Simulation summary

crystal, case, functional, remark, result
clean Si(001)-2×1, "reaction NH3(g) → NH2* + H* (dissociative adsorption) at neighbouring atoms of two dimers in one row (bare Si and bare Si), 2.36 nm² cell", RPBE//r2SCAN+rVV10, not checked against measurements, ΔE_ads before reaction (negative if bound) -1.09 eV
α-cristobalite SiO2(101) with 4.9 single Si-OH groups per nm², "reaction O-SiH3* + H2O → O-SiH2(OH)* + H2 (co-reactant's ligand exchange; following O-H* + SiH3(NiPr2) → O-SiH3* + HNiPr2; the grafted Si is bonded to one O of the surface), surface supercell of 1.63 nm²", RPBE//r2SCAN+rVV10, not checked against measurements, "ΔE_ads before reaction (negative if bound) -0.38 eV; overall reaction energy, from separated reactants to separated products -0.98 eV; overall reaction energy at the best site found, separated reactants to separated products -1.04 eV; E_rxn with the gaseous product still adsorbed, relative to the separated reactants -0.97 eV; desorption energy of the gaseous product -0.01 eV"
defective α-AlF3(01-12) surface with one AlF3 added as an ad-unit, "ligand transfer F* + Hacac → acac* + HF, which hands acac to the added Al atom (originally bonded to 5 F), cell area 1.92 nm²", HSE06-D3(BJ)//r2SCAN+rVV10, not checked against measurements, "adsorption energy of the reactant in the initial state, negative when bound -2.15 eV; net reaction energy including product desorption, relative to the separated reactants -0.63 eV; energy change from the separated reactants to the products as adsorbed, desorption not included -1.33 eV; product desorption energy 0.69 eV; reaction energy ΔE = E(separated products) − E(separated reactants), lowest-energy surface structure found -0.67 eV"
bare amorphous Al2O3, "ligand transfer O* + Hhfac → O-H* + hfac*, which hands hfac to a top Al atom (originally bonded to 3 O), 1.11 nm² cell", ωB97M-V//r2SCAN+rVV10, not checked against measurements; one patch of a glass that a learned potential made, "adsorption energy of the reactant in the initial state, negative when bound -1.47 eV; ΔE from the separated reactants to the product -2.82 eV; reaction energy (from the separated reactants to the product, in the surface's lowest form found) -3.14 eV"
amorphous InGaZnO4 surface with an OH density of 6.9 nm⁻², "reaction O-Mg(C5H5)* + H2O → O-Mg(OH)* + CpH (co-reactant's ligand exchange; following O-H* + MgCp2 → O-Mg(C5H5)* + CpH; the grafted Mg is bonded to one O and one OH of the surface), surface supercell of 1.16 nm²", HSE06-D3(BJ)//r2SCAN+rVV10, not checked against measurements; one patch of a glass that a learned potential made, "ΔE_ads before reaction (negative if bound) -0.92 eV; overall reaction energy, from separated reactants to separated products 0.39 eV; overall reaction energy at the best site found, separated reactants to separated products -0.02 eV; E_rxn with the gaseous product still adsorbed, relative to the separated reactants -0.43 eV; desorption energy of the gaseous product 0.82 eV"
clean (-111)-oriented slab of monoclinic HfO2, "ligand transfer O* + CCl4 → O-CCl3* + Cl*, which hands Cl to a top Hf atom (originally bonded to 6 O), cell area 1.31 nm²", RPBE//r2SCAN+rVV10, not checked against measurements, "adsorption energy of the reactant in the initial state, negative when bound 0.38 eV"
otherwise H-covered Ge(001)-2×1, "reaction AsH2C(CH3)3(g) → AsHC(CH3)3* + H* (dissociative adsorption) at the two atoms of one dimer (bare Ge and bare Ge), 2.56 nm² cell", RPBE//r2SCAN+rVV10, not checked against measurements, ΔE_ads before reaction (negative if bound) -0.20 eV; ΔE_rxn from the separated reactants to the product -0.84 eV
otherwise hydrogen-covered silicon (001)-(2×1) surface, "reaction SiH3CH3(g) → SiH3* + CH3* (dissociative adsorption) at neighbouring atoms of two dimers in one row (bare Ge and bare Ge), surface supercell of 2.36 nm²", HSE06-D3(BJ)//r2SCAN+rVV10, not checked against measurements, ΔE_ads before reaction (negative if bound) -0.56 eV; ΔE_rxn from the separated reactants to the product -2.09 eV
otherwise clean GaN(11-20), "reaction H2O(g) + CH3* → OH* + CH4(g) (exchange with a surface group; the molecule's H atom bonds to the surface group's C atom, and the rest of the molecule stays on the surface) at a surface Ga atom, an adjacent nitrogen terminated by hydrogen, lateral cell area 1.14 nm²", HSE06-D3(BJ)//r2SCAN+rVV10, not checked against measurements, pre-reaction adsorption energy (negative = energetically favorable) -1.52 eV; energy of the separated products relative to the separated reactants -0.05 eV
"fluorinated monoclinic ZrO2(-111), with 18.0 F per nm²", "etch step *ZrF5 + HCl(g) → *ZrF5-Cl + H (on 1 O) (HCl splitting its H-Cl bond), 1.33 nm² cell", RPBE//r2SCAN+rVV10, "not checked against measurements; the surface is metastable, as it has a lower form", energy of adsorption before reaction (negative = favourable) 0.30 eV
"NH2/NH-terminated β-Si3N4(0001) (6.0 NH2 nm⁻², 6.0 NH nm⁻²)", "reaction N-H* + SiMe3(NEt2) → N-SiMe3* + HNEt2 (first ligand exchange), surface supercell of 1.50 nm²", r2SCAN+rVV10, not checked against measurements, "ΔE_ads before reaction (negative if bound) -0.63 eV; overall reaction energy, from separated reactants to separated products -0.43 eV"
"zinc-blende ZnS(110), with one H2S for each top Zn, a third of them split into SH and H", "reaction S-H* + SiMe3(NMe2) → S-SiMe3* + HNMe2 (first ligand exchange), 1.22 nm² cell", RPBE//r2SCAN+rVV10, not checked against measurements; the reference surface relaxed to a lower form, "ΔE_ads before reaction (negative if bound) 0.33 eV; overall reaction energy, from separated reactants to separated products 1.78 eV; overall reaction energy at the best site found, separated reactants to separated products -0.05 eV; E_rxn with the gaseous product still adsorbed, relative to the separated reactants 2.07 eV; desorption energy of the gaseous product -0.28 eV"